DFT results

r2SCAN meta-GGA run on scandium(III) sulfide (C2/m) (remark: without LO-TO splitting) finished: highest-frequency Γ mode without LO–TO splitting = 356 cm^-1
r2SCAN meta-GGA run on Ga2SbP (I-42d) (remark: without LO-TO splitting) finished: highest-frequency Γ mode without LO–TO splitting = 355 cm^-1
r2SCAN meta-GGA run on Li3Ba2TaN4 (C2/c) (remark: without LO-TO splitting) finished: highest-frequency Γ mode without LO–TO splitting = 835 cm^-1
r2SCAN+rVV10 run on SnCdAsP (R3m) (remark: without LO-TO splitting) finished: highest-frequency Γ mode without LO–TO splitting = 331 cm^-1
r2SCAN+rVV10 run on plutonium pentafluoride (I4/m) (remark: without LO-TO splitting) finished: highest-frequency Γ mode without LO–TO splitting = 589 cm^-1
r2SCAN+U run on FeBa₃Ge₅O₁₄ (C2) (remark: has imaginary modes; without LO-TO splitting) finished: highest-frequency Γ mode without LO–TO splitting = 829 cm^-1
r2SCAN+rVV10 run on BeCs₂Te₂ (Ibam) (remark: without LO-TO splitting) finished: highest-frequency Γ mode without LO–TO splitting = 430 cm^-1
r2SCAN+U run on MoW₂AlO₈ (P2/c) (remark: without LO-TO splitting) finished: highest-frequency Γ mode without LO–TO splitting = 828 cm^-1